DFT results

## alpha-bismuth sesquioxide (P2₁/c), (11-1)-oriented surface, O termination above Bi, Bi, O and BiO₂
r2SCAN results
surface energy: 0.36 J/m2